Calculated properties

* ZrTi3S8 (space group C222), -0.5% biaxial strain in the (001) plane: r2SCAN cell parameter a 6.885 Å, unit cell dimension b 10.50 Å, lattice constant c 6.952 Å, volumetric mass density 3.247 g/cc, mean nearest-neighbour distance 2.413 Å, shortest Zr–X distance (X in the first shell) 2.514 Å
* Sn2SbVO6 (space group Pmm2): revPBE (remark: doubtful: it includes the strain energy of another functional's geometry) formation energy from the elements -1.29 eV/atom